DFT results

Calculations on interstitial H near the interface of amorphous Al2O3 on β-Ga2O3(-201) (d = 1.2 Å from interface 2 into a-Al2O3, bonding: 1 O (q = +1), 1 Ga (q = -1)) with hybrid DFT (HSE06) (remark: one site in one model; a metastable level; this method missed its lab check; includes rebonding) yield a vertical level above valence band of β-Ga2O3 (charge 0 to -1) of 4.44 eV, a reorganisation energy released in charge state -1 after vertical charge transition from 0 of 2.23 eV, a vertical level above valence band of β-Ga2O3 (charge -1 to 0) of 0.79 eV, a reorganisation energy released in charge state 0 after vertical charge transition from -1 of 1.42 eV and a configuration coordinate displacement ΔQ for the 0/-1 transition of 3.5 amu^½ Å.